{"formula": "CdSnN2", "sg": "I-42d", "xc": "PET-OMat-S (machine-learned potential)", "lowest optical phonon at the zone centre (negative if imaginary) [cm⁻¹]": 98.99}